DFT results

r2SCAN predicts that B on Ga's site next to Sn on Ga's site in wurtzite GaN (space group P63mc) (charge +1, C1 symmetry) has a mean distance from B to 3 N neighbours (for the defect's B) of 1.651 Å and a net spin moment of 0 μB.